Calculated properties

compound	space group	system	method	remark	magnetic moment [μ_B/atom]	experimental value
face-centered cubic cobalt	-	-	SCAN	-	1.82	saturation moment per atom 1.7 μB (close-packed cubic)
V2HfMoO8	Cmmm	-	DFT-LDA	-	0.32	-
potassium manganese trifluoride	No. 123	-	r²SCAN	-	0.00	-
nickel(II) oxide	-	isolated sheet	DFT-LDA	-	0.36	-
InPt4Gd	No. 216	-	WC	-	1.16	-
FeTe	Cmme	-	DFT-LDA	-	0.00	-
LaGdO3	P3m1	-	GGA-PBEsol	-	1.40	-
ReTiS2Se2	No. 187	-0.75% biaxial strain in the (0001) plane	PBE+D3(BJ)	doubtful	0.12	-